Calculated properties

initial complex formed between RhF6 and CH3SH in the gas phase before protolytic cleavage to Rh(CH3S)F5 and HF, total spin 3/2; ωB97M-V//ωB97X-D3(BJ) (remark: not checked against measurements); ΔH(298 K) relative to separated reactants: -203.4 kJ mol⁻¹
SiO2(101) (α-cristobalite, 4.9 single silanols/nm²), band of the Mo-O stretch of O bonded to Mo and Si (mixed with the Si-O stretch of O bonded to Mo and Si; one mode per cell) at the reacting site before the step O-MoCl4* + H2S → O-MoCl3(SH)* + HCl (earlier: MoCl5 binds at O-H and loses Cl as HCl), 1.6 nm² surface cell; r2SCAN+rVV10 (remark: not checked against measurements); IR band intensity per simulation cell (electric field along the surface normal): 430 km/mol
amorphous multicomponent oxide with In, Ga and Zn cations in a mole ratio of 2:1:2, O atom (bonded to 2 In and 1 Ga; 3.27 Å from the defect) at interstitial H (charge +1; as a hydroxyl; nearest metals Zn at 2.4 Å, In at 2.7 Å, In at 2.7 Å, In at 2.8 Å and Zn at 2.9 Å); r2SCAN (remark: not checked against measurements; a learned potential made the glass; without the cell's charged background, about 0.2 eV higher per unit of positive charge; with the core hole its sign may differ); O 1s binding energy shift in the initial-state approximation, relative to the O mean in the pristine film: -0.31 eV; initial-state O 1s core-level shift (CLS) from the same atom's binding energy in the pristine structure: -0.14 eV
tetragonal Zn2SnO4 (dizinc stannate) [P4122, no. 91], substitutional palladium impurity at the tin site; HSE06; 0–0 transition energy for hole capture starting from charge state -1: 2.94 eV; E_rel (h⁺ capture at q = -1): 1.22 eV; mean phonon energy of the q → q + 1 hole-capture transition with q = -1: 53 meV; lower limit on the Huang–Rhys factor for hole capture by a center of charge -1: 23.0; classical barrier ΔEb for non-radiative hole capture in the -1 charge state: 0.60 eV; peak photon energy emitted if hole capture by the -1 charge state is radiative: 1.71 eV
4H-carborundum, substitutional arsenic impurity at the silicon site adjacent to a substitutional scandium impurity at the silicon site, 4H polytype, charge +1, spin 1/2, on the hexagonal site of Si and the quasi-cubic site of Si, about Cs symmetry, nucleus: Sc with 5 C at 2.09 to 2.89 Å, part of the defect, 2.16 Å from the atom with the most spin; PBEsol on HSE06 geometries; net spin within the atom's Voronoi cell: 0.086 electrons
thermal ALD of MoSi2 on Si-terminated hexagonal MoSi2(10-11) from Mo(CO)6, then SiCl4, then H2, doses: 10 Pa for 2 s then 100 Pa for 10 s then 100 Pa for 10 s, with 5 s purges; a mean-field microkinetic model on optB88-vdW//rev-vdW-DF2 (worse than guessing on published processes) (remark: this model missed its lab check; the model has no sink for the precursor's carbon, so any that stays limits growth; no growth of MoSi2; that may be false, as this functional puts deposition too far uphill); net Mo loading per cycle at T = 400 °C: 0.00 atoms/nm²; net Si loading per cycle at T = 400 °C: 0.00 atoms/nm²
pseudomorphic Al0.25Ga0.75N/GaN(0001), Ga atom (bonded to 1 H at 1.83 Å and 4 N at 1.97 to 2.02 Å; bonded to the added H; 3.5 Å into the GaN from the interface at the Ga face (0001) of GaN) at interstitial H (charge -1; 2.9 Å into the GaN from the interface at the Ga face (0001) of GaN) in a stack; r2SCAN ΔSCF on HSE06 geometries (remark: atoms' shifts narrowly missed their lab check; one small model of the interface; the alloy is an ordered stand-in); defect-induced shift in the Ga 2p binding energy of the same atom: -0.70 eV
aqueous-phase scission of the cadmium–tellurium bond in Cd(OH)(H2O)2-TeH (a molecular model for CdTe) by H3PO4, extra explicit waters: 3, etchant: 1 M, path: new group binds to the metal first; B3LYP-D4/C-PCM (remark: this method missed its lab check; the metal has fewer neighbors than in many solids, so may react far more easily than its film; the metal may hold too few waters; ωB97M-V's barriers on metals are below measured ones); free energy rise between the two structures that determine the ωB97M-V barrier (25 °C): 75.1 kJ mol⁻¹
non-crystalline SiOCN with 11 atom % H (represented by Si40O40N18C10H14), reaction Si-C + HCl → Si-Cl + H-C of one molecule with one Si-C bond, at one 1.98 Å bond picked for a low product, with the attacked Si bonded to 2 O, 1 N and 1 C, and the leaving C to 2 H and 2 Si at angles of 97°, 109° and 140° to the bond, in the product; r2SCAN+rVV10 (remark: the glass is a bond-switching model); leaving-group distance d(Si–C_lg) at the attacked Si: 3.58 Å; d(Si–Cl) between the attacked atom and the Cl from the molecule: 2.04 Å; distance between the Cl of the molecule and the transferred H: 2.71 Å; distance between the leaving-group carbon and the transferring hydrogen: 1.09 Å
reaction SiH3* → SiH2* + H* on Ru/Si-terminated CsCl-type RuSi(110) precovered with 14.4 Si per nm², supercell area of 0.97 nm²; harmonic transition-state theory on rev-vdW-DF2 (remark: this method missed its lab check on clean surfaces' barriers; the surface itself rearranges; the barrier may be too high, as the path starts above the reactants' lowest state); lg(k_fwd/s⁻¹) at 200 °C: 2.9; lg(k_fwd/s⁻¹) at 300 °C: 4.5; lg(k_fwd/s⁻¹) at 400 °C: 5.5; 300 °C reverse rate constant per site at unit coverages, log10(k/s⁻¹): 4.9
non-crystalline In-Zn oxide of metal composition In:Zn = 1:3, Zn atom (bonded to 4 O at 1.93 to 2.10 Å), defect-free quenched configuration #7; r2SCAN with semicore states (remark: such values missed their lab check; a learned potential made the glass); ⁶⁷Zn quadrupole coupling constant (C_Q): -22.9 MHz
SiGe (F-43m) with Mn on 3.12% of the Si sites (7.3×10²⁰ cm⁻³), ordered alloy, periodic array of neutral dopants, at the undoped r2SCAN lattice, no spin-orbit coupling; HSE06 on r2SCAN geometries (remark: not checked against measurements; the valence band edge is ill-defined); centroid of the lowest minority-spin Mn d-derived conduction-band level above the VBM: 2.33 eV; low-energy edge of the first minority-spin manganese d level in the conduction band, referenced to the valence band top: 2.27 eV; maximum energy of the lowest minority-spin Mn d-like conduction-band resonance above E_VBM: 2.42 eV; lowest minority-spin CB Mn d level occupation: 0.0 %; share on Mn of the lowest minority-spin Mn d level in the conduction band: 32 %
interstitial H near the interface of SiO2 on the polar faces of Al0.25Ga0.75N, 0.0 Å into the amorphous SiO2 from interface 2, the N face, (000-1), of Al0.25Ga0.75N against SiO2, bonded to 1 O at charge +1, bonded to 1 N at charge -1; HSE06 (remark: one site in one model; a metastable level; the H stays a proton, with its electrons on the stack's own atoms; its depth differs with its charge; this method missed its lab check); Et − Ev (+1/0), Al0.25Ga0.75N: 3.20 eV; E_CBM(Al0.25Ga0.75N) − ε(+1/0): 0.52 eV; thermodynamic charge-state transition energy (+1/0) measured from the valence band top of amorphous SiO2: 4.07 eV; separation between the amorphous SiO2 conduction-band edge and the +1/0 trap level, EC − Et: 3.41 eV
H interstitial near the Ge(001) interface with GeO2, host a-GeO2, depth from interface 2: 0.3 Å, bonded neighbors: 1 O at q = +1, 1 O at q = -1; HSE06 (remark: one site in one model; one charge is only metastable; the H stays a proton, with its electrons on the stack's own atoms; this method missed its lab check); defect level (+1/0) above EV of germanium: 0.86 eV; EC − Et (+1/0, Ge): -0.20 eV; thermodynamic charge-state transition energy (+1/0) measured from the valence band top of amorphous GeO2: 4.04 eV; separation between the amorphous GeO2 conduction-band edge and the +1/0 trap level, EC − Et: 1.15 eV
hexagonal gallium mononitride, substitutional manganese impurity at the gallium site, charge +1, spin 3/2, about Cs symmetry, nucleus: Ga with 4 N at 1.93 to 2.00 Å, 3.2 Å from the atom with the most spin, mean of 2 alike; DD-PBE0 on HSE06 geometries (remark: the isotropic part lacks core polarization); isotropic hf interaction constant a of ⁶⁹Ga: 21.8 MHz; Ga-69 dipolar hyperfine constant A_dip (A∥ = A_iso + 2A_dip): 1.61 MHz
InAlP2 [P-4m2], Mn on In's site; HSE06; distance between Mn and its nearest neighbor P in the 0 charge state: 2.43 Å; manganese displacement from the lattice site in the 0 charge state: 0.01 Å; distance between Mn and its nearest neighbor P in the -1 charge state: 2.47 Å; manganese displacement from the lattice site in the -1 charge state: 0.01 Å
clean copper (100) surface, ordered monolayer of the thiol C7H8S (R-SH → RS* + ½ H2, R = benzyl), 2-molecule cell, 5.26 molecules/nm²; optB88-vdW on rev-vdW-DF2 geometries (remark: not checked against measurements; without the metal adatoms that real thiolates bind); ΔE_rxn per molecule (vs uncoated surface + gas, negative if favourable): -1.81 eV
amorphous multicomponent oxide with In, Ga and Zn cations in a mole ratio of 5:1:6, In atom (bonded to 6 O; 3.49 Å from the defect) at an O vacancy with one H 2.0 Å away (charge -1; as H on metal; the missing O was bonded to 1 In, 1 Ga and 1 Zn; the metals nearest to the vacant site are Zn at 1.6 Å, Ga at 1.7 Å, In at 2.3 Å, Zn at 3.4 Å and In at 3.4 Å); r2SCAN (remark: such values missed their lab check, which had only other elements; a learned potential made the glass; it may ionize in a larger cell; metals trap two of the electrons, and in HSE06 such forms are almost never as stable as charge +1); indium-115 quadrupolar coupling C_Q: 236 MHz; asymmetry parameter of the nuclear quadrupole interaction: 0.47
tetragonal strontium titanium oxide [I4/mcm, no. 140], substitutional iridium impurity at the titanium site, charge +2, spin 3/2, about C1 symmetry, nucleus: O with 2 Ti at 1.87 to 2.05 Å and 2 Sr at 2.67 to 2.69 Å, 4.28 Å from the atom with the most spin, mean of 2 alike; DD-PBE0 on HSE06 geometries (remark: some of the distortion may be the host's own); ¹⁷O Fermi contact term: -0.43 MHz; electron–nuclear dipolar coupling constant T for ¹⁷O (A∥ = A_iso + 2T): -0.67 MHz; ¹⁷O nuclear quadrupole coupling e²Qq/h: -0.90 MHz; net spin within the atom's Voronoi cell: 0.010 electrons
cubic Nb (columbium) [Im-3m, no. 229], interstitial palladium (Pd_i) diffusion; r2SCAN (remark: not checked against measurements); formation energy of the highest transition state for Pd migration, referenced to bulk Pd: 2.56 eV
MoC [P-6m2], Ga migration by the vacancy mechanism, on C's site, paired with a vacancy of C, rich limits set by the pure elements or spontaneous vacancies, ignoring other compounds; RPBE on r2SCAN geometries (remark: the same calculation in r2SCAN missed its lab check; diffusion in real samples may be far faster); activation energy of diffusion with equilibrium vacancies, Mo-rich: 3.31 eV; activation energy of diffusion with equilibrium vacancies, C-rich: 3.67 eV
Ga2O3 in the amorphous state, O atom (bonded to 3 Ga; 3.13 Å from the defect) at interstitial H (charge +1; as a hydroxyl; nearest metals Ga at 2.4 Å, Ga at 2.4 Å, Ga at 2.8 Å, Ga at 3.0 Å and Ga at 3.3 Å); r2SCAN (remark: not checked against measurements; a learned potential made the glass; without the cell's charged background, about 0.2 eV higher per unit of positive charge; with the core hole its sign may differ); O 1s binding energy shift in the initial-state approximation, relative to the O mean in the pristine film: 0.79 eV; initial-state O 1s core-level shift (CLS) from the same atom's binding energy in the pristine structure: 0.19 eV
polar orthorhombic (Pca21) Hf0.5Zr0.5O2 with Be on 3.12% of the cation sites and compensating vacancies on 1.56% of the O sites, (111) layer under equibiaxial strain of +2%, one Zr16Hf15BeO63 special quasi-random cell, domain-wall-free switching with interchange of spacer and polar sublayers; PBEsol (remark: not checked against measurements); energy difference between the reversed and initial states at fixed dopant positions: 0.8 meV per formula unit; Psp (half the switching charge along c): 42.4 μC cm⁻²
non-crystalline In-Ga oxide of metal composition In:Ga = 2:1, Ga atom (with a share of the trapped electrons; neighbours O at 1.86, 1.91 and 1.98 Å; nearest metal In at 2.62 Å; 2.75 Å from the defect) at an O vacancy holding one H (charge -1; as H on metal; the missing O was bonded to 2 In and 1 Ga; nearest metals In at 1.9 Å, In at 2.0 Å, Ga at 2.8 Å, In at 3.4 Å and In at 3.4 Å); r2SCAN (remark: a learned potential made the glass; it may ionize in a larger cell; metals trap two of the electrons, and in HSE06 such forms are almost never as stable as charge +1; includes a lasting rearrangement of the glass); additional s electron count in the atom's sphere compared with its defect-free value: 0.16